Simulation summary

vacancy-ordered double perovskite cesium hexabromostannate, (331)-oriented surface by r²SCAN+rVV10 → surface energy γ 0.19 J m⁻²
Ba4TiAs4 [P-43n], (100) surface by r2SCAN meta-GGA (remark: may be polar) → surface energy γ 0.57 J m⁻²
SnAlPtIrHf2Li2 [Cc, no. 9], (100)-oriented surface by r2SCAN meta-GGA (remark: may be polar) → surface energy γ 1.72 J m⁻²
AlZn2YSe5 [R3m, no. 160], (01-12)-oriented surface by r²SCAN+rVV10 → surface energy γ 0.54 J m⁻²